MoCs$_{2}$OF$_{5}$ (I4mm, #107), -2.4% biaxial strain in the (001) plane by DFT (r2SCAN) (remark: without LO-TO splitting) -> highest-frequency Γ mode without LO–TO splitting 951 cm-1
YGaCO (R-3m), on the lattice of ScGaCO by DFT (r2SCAN) (remark: without LO-TO splitting) -> highest-frequency Γ mode without LO–TO splitting 774 cm-1